DFT results

r2SCAN run on LiTiNO (Pmmn), neutral Li-on-Ti antisite, 32-atom cell, from the pure elements (remark: doubtful: it includes the strain energy of another functional's geometry) finished: formation enthalpy = 7.8 eV
r2SCAN run on (001)-oriented ordered Sn0.5Ge0.5O2 surface (#47), film thickness 9.8 Å finished: electron affinity χ = 5.5 eV
mTASK run on HfSSe (#12), sheet, 5L finished: directionally averaged hole effective mass (harmonic mean) = 0.245 mₑ
HSE06 run on InZnRhSr (#160), Ir atom occupying a Rh lattice site (IrRh), 1-in-8 replacement finished: energy of substitution = 0.5 eV
r2SCAN run on TiZr2HfO8 (#111) finished: length of lattice vector a = 5.071 Å, lattice parameter c = 5.048 Å
PBEsol run on GaLa2Te (#63), Cd atom occupying a Ga lattice site (CdGa), 1-in-8 replacement finished: energy of substitution = 0.8 eV
r2SCAN+SOC run on Zr3Ag3S8 (R-3m) finished: N(E) within ~0.4 eV of EF = 0.280 states/eV per atom
BLYP+D3(BJ) run on ZnSrBaSeO6 (#216) finished: mean atomic volume = 13 Å³/atom
rev-vdW-DF2 run on (100)-oriented Zn2SrGe2 surface (#129), film thickness 8.7 Å (remark: doubtful: it includes the strain energy of another functional's geometry) finished: E_surf = 0.8 J m⁻²
WC run on TiTcPtAl (F-43m), neutral Ti-on-Al antisite, 32-atom cell, from the pure elements (remark: doubtful: it includes the strain energy of another functional's geometry) finished: formation enthalpy = 0.2 eV
rSCAN run on (11-20)-oriented GaYN2 surface (#156), film thickness 3.5 Å finished: ionization potential (IP) = 3.8 eV
r2SCAN+SOC run on (010)-oriented Sn2CaTe3 surface (#71), film thickness 9.4 Å finished: electron affinity χ = 3.5 eV
r2SCAN+D3(BJ) run on GaAg3Y4 (#166), neutral Ag-on-Y antisite defect (AgY) (next to 5 Ag and 3 Ga), 32 atoms per supercell, pure elements as reference finished: formation enthalpy = 1.3 eV
LAK run on Na2AgCl3 (I4/mmm), (100) surface, 7.8 Å film (remark: doubtful: it includes the strain energy of another functional's geometry) finished: E_surf = 0.4 J m⁻²
HSE06 run on Rb2PtTe2 (C2/m), Li substituting for Pt, 1 in 7 finished: calculated maximum gap around the Fermi energy = 1.309 eV, calculated E_gap (HOMO-LUMO) = 0.360 eV, largest atomic spin magnetic moment = 0.095 μB
optB88-vdW run on NbHf3C2Si2 (#156), neutral Hf-on-Nb antisite defect (HfNb), 32 atoms per supercell, pure elements as reference (remark: doubtful: it includes the strain energy of another functional's geometry) finished: formation enthalpy = -0.6 eV
r2SCAN+SOC run on AgPd2Sc2 (#127) (remark: doubtful) finished: N(E) within ~0.2 eV of EF = 0.831 states/eV per atom
MS-PBEl run on Al2CuSe4 (#111) finished: N(E) within ~0.4 eV of EF = 0.506 states/eV per atom
PBEsol run on (10-10)-oriented Zr3Sc2N4 surface (#164), film thickness 8.3 Å finished: N(E) within ~0.2 eV of EF = 0.587 states/eV per atom
EV93 run on ZnWO4 (P2/c) finished: calculated maximum gap around the Fermi energy = 3.089 eV, calculated E_gap (HOMO-LUMO) = 3.089 eV
LDA run on YNiAl3 (Pnma), (010) surface, 4.0 Å film (remark: doubtful: it includes the strain energy of another functional's geometry) finished: E_surf = 1.7 J m⁻²
r2SCAN run on (0001)-oriented AlPd2Sc4 surface (#166), film thickness 7.3 Å finished: calculated energy band gap = 0.0 eV
HSE06 run on In7GaAs5Sb3 (R3m), neutral As interstitial, 48-atom cell finished: calculated E_gap (HOMO-LUMO) = 0.000 eV
r2SCAN+D3(BJ)-ATM run on Al2Cu3Ag2 (#160), neutral Cu vacancy (VCu) (next to 3 Al and 9 Cu), 28 atoms per supercell, pure elements as reference finished: formation enthalpy = 1.2 eV
r2SCAN run on Al12Co7 (#2), Zn atom occupying an Al lattice site (ZnAl) (site 4 of 6), 1-in-24 replacement finished: length of lattice vector a = 4.690 Å, cell parameter along the b axis = 6.304 Å, lattice parameter c = 8.664 Å, average distance from the dopant site to its 5 nearest neighbors = 2.508 Å, ΔV_atom/V_atom = 0.676 %
LDA+U run on alpha-zinc orthovanadate, Fe atom occupying a Zn lattice site (Fe_Zn) (site 1 of 2), 1-in-6 replacement finished: net spin magnetisation per cell = 4 μB, largest atomic spin magnetic moment = 3.611 μB
MS2 run on ScBi2S4Br (C2/m), neutral S-on-Bi antisite, 48-atom cell, from the pure elements (remark: doubtful: it includes the strain energy of another functional's geometry) finished: formation enthalpy = 2.9 eV
PBEsol run on ZrHf2C3 (#2) finished: N(E) within ~0.4 eV of EF = 0.151 states/eV per atom
HSE06 run on AlInCu2O4 (#12) finished: calculated maximum gap around the Fermi energy = 2.321 eV, calculated E_gap (HOMO-LUMO) = 2.321 eV
HSE06 run on Mg2Cd3HgS6 (Cm), Bi substituting for S (next to 3 Cd and 1 Mg), 1 in 18 (remark: doubtful) finished: calculated maximum gap around the Fermi energy = 0.438 eV, calculated E_gap (HOMO-LUMO) = 0.438 eV
HSE06 run on ZnCo2Sc2 (#71) finished: N(E) within ~0.2 eV of EF = 0.454 states/eV per atom
LDA run on ZrCrGe (P31m), neutral Zr vacancy, 27-atom cell, from the pure elements (remark: doubtful: it includes the strain energy of another functional's geometry) finished: formation enthalpy = 4.5 eV